First-principles data

- low-density amorphous InGaZnO4 (4.75 g/cm³), O atom (bonded to 2 Ga and 1 Zn; 2.70 Å from the defect) at interstitial H (charge -1; as H on metal; nearest metals In at 1.7 Å, Zn at 2.8 Å, Ga at 3.6 Å and Ga at 3.8 Å): DFT (r2SCAN) (remark: such values missed their lab check; a learned potential made the glass; usually not the lowest form at this charge) quadrupole coupling C_Q of ¹⁷O 5.91 MHz, field-gradient asymmetry η 0.64